DFT results

Mo4Cr3WMn4Ga4 (space group P-43m), in the Mo4Cr3WMn4Al4 lattice / TM (remark: doubtful) / N(E) within ~0.4 eV of EF: 0.661 states/eV per atom / spin polarization around the Fermi energy: -64.24 % / largest single-site spin moment (m_max): 1.482 μB
Fe2Ni9Si (space group P4/mmm) / WC / N(E) within ~0.4 eV of EF: 0.852 states/eV per atom / spin polarization around the Fermi energy: -41.38 % / largest single-site spin moment (m_max): 2.873 μB
Hf4CN (space group I41md) / DFT (LDA) / N(E) within ~0.4 eV of EF: 0.508 states/eV per atom
MoFe3B4 (space group Cc) / DFT-PBEsol / N(E) within ~0.4 eV of EF: 0.765 states/eV per atom / spin polarization around the Fermi energy: -26.66 % / largest single-site spin moment (m_max): 1.378 μB / relative energy vs. Pm ordering: 29.68 meV per atom
Ti5Ru6 (space group Immm), -1% biaxial strain in the (100) plane / DFT (r2SCAN) / N(E) within ~0.4 eV of EF: 0.651 states/eV per atom / strain energy: 3.523 meV per atom / mean biaxial stress (tension positive): -3.318 GPa
Pd3Au8 (space group C2/m) / DFT-PBEsol / N(E) within ~0.4 eV of EF: 0.316 states/eV per atom
RhCo2Fe9 (space group P4/mmm) / DFT (r2SCAN) / N(E) within ~0.4 eV of EF: 1.598 states/eV per atom
Mg6Zr3Sc5 (space group Amm2), Amm2-type order, 25% pairs of dissimilar atoms / DFT-PBEsol / N(E) within ~0.4 eV of EF: 0.913 states/eV per atom / energy relative to the Amm2 ordering with 62% unlike pairs: 9.061 meV per atom
Zn2SbTi3O8 (space group R-3m), (10-10)-plane biaxial strain: +2% / r2SCAN+SOC / N(E) within ~0.4 eV of EF: 0.363 states/eV per atom
B2NSb (space group P3m1) / r2SCAN+rVV10 / N(E) within ~0.4 eV of EF: 0.208 states/eV per atom
V4SiSe8 (space group F-43m) / MS2 / N(E) within ~0.4 eV of EF: 0.432 states/eV per atom / spin polarization around the Fermi energy: 88.76 % / largest single-site spin moment (m_max): 1.947 μB
Sc8AlInBi2N4 (space group Imm2), (001) biaxial strain, ε∥ = +3%, ε⊥ = 0 / hybrid DFT (HSE06) / N(E) within ~0.4 eV of EF: 0.412 states/eV per atom